Simulation summary

Within r²SCAN, Cu4LaP2 (space group #166) is found to have an absorption of a small sphere in water (400 to 700 nm) of 13 μm²/μm³ and an absorption of a small sphere in water (700 to 1350 nm) of 4.8 μm²/μm³.